| compound | case | functional | sum of IAO charges on the outer-shell water molecules [e] |
|---|---|---|---|
| [Fe(C<sub>3</sub>H<sub>2</sub>O<sub>4</sub>)<sub>3</sub>]³⁻ trianion in the aqueous phase | octahedral, sextet, ligand bound by 6 carboxyl O; ligand, in any protonation state: malonate | ωB97M-V/SMD//B3LYP-D4 with 12 explicit outer waters | -0.75 |
| [Hg(C<sub>2</sub>H<sub>4</sub>NO<sub>2</sub>)(OH)] in aqueous solution | T-shaped, singlet, ligand bound by 1 amine N and 1 carboxyl O; ligand, in any protonation state: glycinate | ωB97M-V/SMD//B3LYP-D4 with 12 explicit outer waters | -0.17 |
| [Zr(H<sub>2</sub>PO<sub>4</sub>)<sub>2</sub>(H<sub>2</sub>O)<sub>6</sub>]²⁺ dissolved in water | square antiprismatic, singlet, ligand bound by 2 phosphoryl O, protonated at phosphoryl O ×4; ligand, in any protonation state: phosphate | ωB97M-V/SMD//B3LYP-D4 with 12 explicit outer waters | 0.82 |
| [Co(C<sub>6</sub>H<sub>18</sub>N<sub>4</sub>)(H<sub>2</sub>O)<sub>2</sub>]²⁺ dissolved in water | octahedral, quartet, ligand bound by 4 amine N; ligand, in any protonation state: triethylenetetramine | ωB97M-V/SMD//B3LYP-D4 with 12 explicit outer waters | 0.27 |